the reaction Ru(acac)2(CO)* → Ru(acac)2* + CO* on Ru/Si-terminated CsCl-type RuSi(110) (acac: acetylacetonate) was studied in harmonic transition-state theory on r2SCAN+rVV10//rev-vdW-DF2 (remark: the same calculation in rev-vdW-DF2 missed its lab check on barriers), where its log10 k_fwd (s⁻¹) at 200 °C equals 1.0, its log10 k_fwd (s⁻¹) at 300 °C equals 3.2, its log10 k_fwd (s⁻¹) at 400 °C equals 4.8 and its log10 k_b (s⁻¹ per site, unit coverages) at 300 °C equals 0.5. The reaction C2H5O* + H2 → C2H6O + H* at a full inhibitor layer of iodoethane (bound by EtI + H* → C2H5* + HI; 4.5 per nm²) on amorphous Al2O3 with 7.2 OH per nm² (1.11 nm² cell) was studied in HSE06-D3(BJ)//r2SCAN+rVV10 (remark: r2SCAN+rVV10 missed its lab check on layers' densities and losses; one patch of a glass that a learned potential made; the slab has a lower form), where its final-state energy with products adsorbed, relative to reactants at infinite separation equals 1.42 eV, its reaction energy from the separated reactants to the separated products equals 1.97 eV and its reaction energy for desorption of the gaseous product equals 0.55 eV.